r²SCAN+rVV10 run on lead mercury iodide (PbHgI4) (Cm) finished: density = 6.10 g/cm^3
r²SCAN run on LiAl2 intermetallic (I41/amd) finished: density = 2.10 g/cm^3, energy relative to the most stable decomposition products = 37 meV/atom, E_coh = 3.01 eV atom⁻¹, electronic density of states at the Fermi level N(E_F) = 0.30 per eV per atom
r²SCAN+rVV10 run on Na2SiTe3 (P-1) finished: density = 4.11 g/cm^3, energy relative to the most stable decomposition products = 40 meV/atom, E_coh = 3.06 eV atom⁻¹
GGA-PBE run on LiMg2In (Pmmn) finished: density = 3.33 g/cm^3, energy relative to the most stable decomposition products = -7 meV/atom, E_coh = 1.90 eV atom⁻¹, electronic density of states at the Fermi level N(E_F) = 0.25 per eV per atom